First-principles data

Calculations on orthorhombic RhCo2Ni (Pmm2, No. 25) (-2.4% uniaxial strain along [010]) with PET-OMat-S (machine-learned potential) yield an E_strained − E_unstrained of 5.986 meV per atom and a uniaxial stress (tension positive) of -6.782 GPa.
Calculations on tetragonal Si5C3Ge2 (I-4m2, No. 119) (+2.4% uniaxial strain along [001]) with DFT (PBEsol) (remark: doubtful) yield an E_strained − E_unstrained of 4.037 meV per atom.
Calculations on rhombohedral Mg2TiSiO6 (R3, No. 146) (+1% uniaxial strain along [0001]) with PBE0 (remark: doubtful: it includes the strain energy of another functional's geometry) yield an E_strained − E_unstrained of 2.526 meV per atom.
Calculations on monoclinic In4Ga2P3As3 (Cm, No. 8) (-3% biaxial strain in the (001) plane) with DFT-LDA yield an E_strained − E_unstrained of 19.88 meV per atom and a mean in-plane normal stress in the tension-positive convention of -4.389 GPa.